Calculated properties

1. Cu4ICl3 (P-43m): PBE energy of formation -0.4 eV per atom